Calculated properties

* Ba3Ir2NbO9 (P63/mmc): DFT (r2SCAN) gap slope with pressure 10.8 meV/GPa, computed gap slope with log volume -1.67 eV, computed least direct gap slope with log volume -1.76 eV, log moment slope with log volume 0.25, hydrostatic bulk modulus 154 GPa
* Cu3SnSeS3 (Cm): DFT (r2SCAN) colour CIELAB (L*) 54, colour CIELAB (a*) 2, colour CIELAB (b*) 1, colour CIELAB (C*) 2